compound; space group; system; method; remark; result
Ca₃Al₂O₆; I4/mmm; at 6 GPa; DFT (PBEsol); without LO-TO splitting; top optical phonon 783 cm⁻¹
Ga₂PSb; R3m; -; PET-OMAD-S (machine-learned potential); -; volume 24.1 Å³ per atom
Sr₂WO₅; C2/c; -; PET-OMAD-S (machine-learned potential); -; volume 14.5 Å³ per atom
Ag₂TlBiCl₆; R3; -; r2SCAN meta-GGA; -; calculated band gap 3.03 eV
Al₂In₂N₂PAs; P1; -; r2SCAN meta-GGA; -; volume 17.5 Å³ per atom
CaNi₄AsP₂; P4/mmm; -; PET-OMat-S (machine-learned potential); -; lowest optical phonon at the zone centre (negative if imaginary) 104.9 cm⁻¹
Rb₂MnCl₅Br; I4mm; -; SevenNet-l3i5 (machine-learned potential); -; "shear modulus (Hill average) 5.09 GPa; Young's modulus (Hill average) 13.31 GPa; elastic constant C11 20.32 GPa; elastic constant C12 5.80 GPa; elastic constant C13 9.16 GPa; elastic constant C33 14.83 GPa"
Sc₆TaVO₂; Fm-3m; -; HSE12s; doubtful: the run may have ended in a false, metastable or unconverged electronic or spin state; lowest optical phonon at the zone centre (negative if imaginary) -696.0 cm⁻¹
La₂In₃AgS₈; Imm2; -; MVS; -; calculated band gap 0.94 eV
NbW; Fd-3m; -2% uniaxial strain along [001]; rSCAN; -; "density of states within about 0.2 eV of the Fermi level 0.619 states/eV per atom; mean Fermi velocity 7.538 10⁵ m/s; energy relative to the unstrained cell 6.684 meV/atom; uniaxial stress, positive in tension -6.251 GPa"
Ni₇Cu; Fm-3m; on the lattice of Pd7Cu; PBEsol+SOC; -; net moment 0.58 μB per atom
Sr2MoWO8; I-4; -; DFT-LDA; doubtful: it includes the strain energy of another functional's geometry; energy of mixing from SrWO4 and SrMoO4 in the I41/a structure 0.211 meV/atom
Cd3Zn2Se3STe; Cm; -; DFT-LDA; -; calculated smallest direct gap 0.159 eV
MnAl₂; P4/mmm; -; PBEsol+DMFT; -; "largest lasting moment of a d shell in the paramagnet 1.319 μB; largest instantaneous moment of a d shell 2.284 μB; mass enhancement of the quasiparticles 2.861"
Pd₂PtCu; P4/mmm; -; N12; -; "density of states within about 0.2 eV of the Fermi level 1.483 states/eV per atom; mean Fermi velocity 2.512 10⁵ m/s; shear modulus (Hill average) 58.23 GPa; Young's modulus (Hill average) 158.4 GPa; elastic constant C11 301.1 GPa; elastic constant C12 110.4 GPa"
ZnCdAl3GaO8; P-1; -; HSE06 hybrid DFT; -; calculated band gap 3.90 eV